1. Cl6Cs2GeHg [Fm-3m]: r2SCAN+rVV10 calculated direct band gap 1.69 eV, calculated band gap with SOC 0.72 eV